Q: What does GGA-PBEsol give for Ni2Sc in Fd-3m (uniaxially strained by +2% along [001], zero transverse strain)?
A: The near-Fermi-level density of states (DOS, window half-width ≈ 0.2 eV) is 0.743 states/eV per atom, the strain energy per atom is 3.654 meV/atom and the σ (uniaxial, tension positive) is 4.302 GPa.